Calculated properties

compound & space group & functional & result \\
\hline
LuTaO$_4$ & I4$_1$/a, tetragonal & HSE06 & net magnetic moment μ 0.0 Bohr magnetons per atom \\
KNi$_3$P$_2$ & P$\bar{3}$m1, trigonal & r2SCAN & net magnetic moment μ 0.0 Bohr magnetons per atom \\
Ag$_3$Ni$_2$F$_7$ & I4/mmm, tetragonal & r2SCAN+U & mass density 6.14 g/cm^3; ΔE vs. competing phases 30 meV/atom \\
KBaGaTe$_5$ & I4, tetragonal & r2SCAN+rVV10 & volume 33 Å3/atom \\